First-principles data

Crystal, Case, Theory, Remark, Result
"Cl-covered Si(001)-2×1, strained by +1.5% in its plane", "reaction SiCl2(g) + Cl* → SiCl3* (insertion in a surface bond) at a surface Si atom, slab model with a 2.44 nm² lateral cell", HSE06-D3(BJ)//r2SCAN+rVV10, not checked against measurements, ΔE_ads before reaction (negative if bound) -0.36 eV; E(product) − E(separated reactants) -1.84 eV
"OH-terminated α-cristobalite SiO2(101), 4.9 single SiOH/nm²", "reaction O-Mg(C5H5)* + NH3 → O-Mg(NH2)* + CpH (co-reactant's ligand exchange; following O-H* + MgCp2 → O-Mg(C5H5)* + CpH; the grafted Mg is bonded to one O and one OH of the surface), slab model with a 1.63 nm² lateral cell", r2SCAN+rVV10, not checked against measurements, "ΔE_ads before reaction (negative if bound) -1.13 eV; reaction energy at the most stable site found, from separated reactants to separated products 1.19 eV"